When the oxygen–vacancy complex (O_i–V_Si) in elemental silicon-I (charge +1, spin 1/2, about C2v symmetry, nucleus: Si with 4 Si at 2.35 Å, 3.86 Å from the atom with the most spin, mean of 2 alike) is calculated with DD-PBE0 on HSE06 geometries, the net spin on the atom (in its Voronoi cell) is 0.002 electrons.
We ran PBEsol ΔSCF on r²SCAN+rVV10 geometries on a surface Co atom (bonded to 9 Co, and to O of the adsorbate; 0.1 Å above the adsorbate-free surface's top heavy atom; one of 3 alike) beside reacted N2O (split into N2 (on Co) and O (on Co)) on bare Co(0001) (coverage 1.19 per nm²) (remark: other products may be lower; about the mean of a spin-split line) and found that its core-level Co 2p3/2 binding-energy shift (relative to the substrate's own line) is -0.01 eV.